Simulation summary

We ran WC on Ti5Si3 in P63/mcm and found that its density of states within about 0.4 eV of the Fermi level is 0.724 states/eV per atom.
When a Nb dopant on a Ti site (NbTi) in Ir7Ti4Si6 in Im-3m (1 out of 8) is calculated with LDA, the density of states within about 0.4 eV of the Fermi level is 0.756 states/eV per atom.
When Ga3Pd2RhMg3 in P-62m is calculated with HISS, the density of states within about 0.4 eV of the Fermi level is 0.313 states/eV per atom.
We ran HISS on a Zn dopant on a Pt site (ZnPt) (next to 4 Cu and 8 Pt) in CuPt6Sb in P4/mmm (1 out of 24) and found that its density of states within about 0.4 eV of the Fermi level is 0.398 states/eV per atom.
When a neutral Sn vacancy defect (VSn) (site 2 of 4) in Sn7Y3 in Cmmm (supercell of 30 atoms) is calculated with HSE06, the density of states within about 0.4 eV of the Fermi level is 0.382 states/eV per atom.
We ran HSE06 on a Si dopant on an In site (SiIn) in InZnAg5 in P4/mmm (1 out of 4) and found that its density of states within about 0.4 eV of the Fermi level is 0.289 states/eV per atom.
We ran r2SCAN on a Cd dopant on an In site (CdIn) (next to 1 Al, 5 In and 8 Pd) in AlIn3Pd4 in P4/mmm (1 out of 12) and found that its density of states within about 0.4 eV of the Fermi level is 0.297 states/eV per atom.
We ran PBEsol on a neutral interstitial H atom (H_i) in Cu5Rh2 in P-1 (supercell of 28 atoms) and found that its density of states within about 0.4 eV of the Fermi level is 0.906 states/eV per atom.
When Cd substituting for Au (14-fold site) in Au8Cu4Bi in C2/m (1 in 16) is calculated with PBEsol, the density of states within about 0.4 eV of the Fermi level is 0.362 states/eV per atom.
When a neutral Hf vacancy (next to 2 B and 3 N) in Hf4BN2 in Cmcm (42-atom cell) is calculated with r2SCAN, the density of states within about 0.4 eV of the Fermi level is 0.386 states/eV per atom.
We ran LDA on a neutral Sr vacancy defect (VSr) in In2Zn2Mg2Sr in R-3m (supercell of 49 atoms) and found that its density of states within about 0.4 eV of the Fermi level is 0.335 states/eV per atom.
We ran BEEF-vdW on an Al dopant on a Ga site (AlGa) in GaCu2Zr in Fm-3m (1 out of 8) and found that its density of states within about 0.4 eV of the Fermi level is 0.320 states/eV per atom.